HSEsol run on LiCuAl₁₀O₁₆ (P2/m) (remark: doubtful: it includes the strain energy of another functional's geometry) finished: energy of mixing from LiAl5O8 and CuAl5O8 in the Pmna structure = 2.774 meV/atom